DFT results

formula & space group & theory & result \\
\hline
Mg$_2$HgZnSeTe$_3$ & Cm, #8 & r2SCAN & calculated density 5.176 g/cm3; nearest-neighbor distance averaged over all atoms 2.641 angstrom; a-axis lattice constant 14.72 angstrom; b-axis length 4.458 angstrom; unit-cell edge length c 7.702 angstrom; conventional unit-cell parameter β 99.80 degrees \\
BaAgSiGe$_2$ & I4mm, #107 & r2SCAN & calculated density 6.254 g/cm3; nearest-neighbor distance averaged over all atoms 2.783 angstrom; a-axis lattice constant 4.607 angstrom; unit-cell edge length c 10.47 angstrom; ⟨d⟩ from the Ag site to its 5 NNs 2.659 angstrom \\
Rb$_2$MnI$_5$Br & I4mm, #107 & r2SCAN & calculated density 4.432 g/cm3; nearest-neighbor distance averaged over all atoms 2.943 angstrom; a-axis lattice constant 7.916 angstrom; unit-cell edge length c 11.24 angstrom; mean first-shell distance at the I site 2.726 angstrom \\
MgAuAl & Cmcm, #63 & r2SCAN & calculated density 7.617 g/cm3; nearest-neighbor distance averaged over all atoms 2.714 angstrom; a-axis lattice constant 4.217 angstrom; b-axis length 9.719 angstrom; unit-cell edge length c 5.282 angstrom; ⟨d⟩ from the Au site to its 11 NNs 2.853 angstrom \\